cubic ordered Ge0.5Sn0.5O2 (F-43m) by PBE => Poisson's ratio (Hill) 0.403, polycrystalline longitudinal elastic wave velocity vl 6.365 km/s, polycrystalline transverse sound velocity 2.563 km/s, elastic Debye temperature θD 294.8 K